Computed values

Crystal  Case  Functional  Remark  Result
free-standing ZrO$_{2}$ slab (parent phase: monoclinic P21/c, orientation: (100), cation layers: 6)  2 O replaced by 2 F apiece on each surface per 28 Å² cell  r2SCAN+rVV10  not checked against measurements  surface energy (mean of both faces, relative to the crystal and free HF and H2O at 0 K) -0.89 J/m²; energy relative to the bulk monoclinic (P21/c) phase and free HF and H2O at 0 K -257.0 meV per cation; energy change from the bare film (per O replaced by 2 F, taking up HF and giving off H2O, negative if favorable) -2.457 eV; magnitude of the difference between its faces' vacuum levels 0.00 eV; change in ionisation energy from the bare film (from the bulk band edge, mean of both faces) -0.03 eV
a free-standing (01-12) film of 3 cation layers cut from α (corundum, R-3c) Al2O3  indexed on a 4.8 × 4.8 × 13.0 Å cell, bare  LDA on r2SCAN+rVV10 geometries  not checked against measurements  surface energy (mean of both faces) 2.40 J/m²; energy relative to the bulk α (corundum, R-3c) phase 1214.8 meV per cation; magnitude of the difference between its faces' vacuum levels 1.77 eV